Simulation summary

[hybrid DFT (HSE06)] Co3N (P6322), +1.6% biaxial strain in the (10-10) plane: calculated Eg = 0.00 eV